Calculated properties

compound	space group	case	functional	result	measured
α-B	R-3m	-1.2% biaxial strain in the (0001) plane	DFT (PBEsol)	wavenumber of the lowest-lying optical phonon at the Brillouin zone centre (negative if imaginary) 489.6 cm⁻¹; mean clamped-ion dielectric constant 9.571; long-wavelength refractive index n_∞ averaged over polarisation directions 3.094	unstrained B (beta-rhombohedral, R-3m): electronic permittivity = 8.4 (polycrystal, short-wavelength side of the 21 um absorption band); unstrained B (β-B, R-3m): refractive index = 3.2 (at 1000 nm)
rhombohedral TlCsO2	R3m	-	DFT (PBEsol)	hole effective mass (harmonic mean over directions) 1.591 m₀; Hill-averaged shear modulus G_H 22.52 GPa; Young's modulus (Voigt–Reuss–Hill average) 61.55 GPa; elastic tensor component C11 125.8 GPa; elastic tensor component C12 72.60 GPa	-